formula & symmetry & theory & result \\
\hline
Sr2AlGe2 & C2/m & r²SCAN & mean atomic volume 27.2 Å^3/atom \\
ScZr5Ga3 & P63/mcm & r²SCAN & Sc magnetic moment 0.57 μB \\
YNbGe & P4/nmm & r²SCAN & spectral reflectance R(λ) at 450 nm 55 %; spectral reflectance R(λ) at 550 nm 48 %; spectral reflectance R(λ) at 633 nm 48 %; spectral reflectance R(λ) at 650 nm 49 % \\
CrCo2Pt9 & P4/mmm & r²SCAN & Fermi-level DOS including spin-orbit effects 1.11 per eV per atom; E_coh with spin-orbit coupling 5.10 eV atom⁻¹ \\
CaLaPd2Cu2 & P-3m1 & r²SCAN & spectral reflectance R(λ) at 450 nm 51 %; spectral reflectance R(λ) at 550 nm 49 %; spectral reflectance R(λ) at 633 nm 46 %; spectral reflectance R(λ) at 650 nm 46 % \\
La6SnGe & P4/mmm & r²SCAN & ΔH_f -0.50 eV atom⁻¹ \\
HfGa4Al & P21/m & r²SCAN & shortest Ga–Ga distance 2.63 Å; Ga–Al nearest-neighbor distance 2.72 Å; Hf–Ga nearest-neighbor distance 2.79 Å \\
Ti2Ni2Cu3 & C2/m & r²SCAN & ΔH_f -0.23 eV atom⁻¹ \\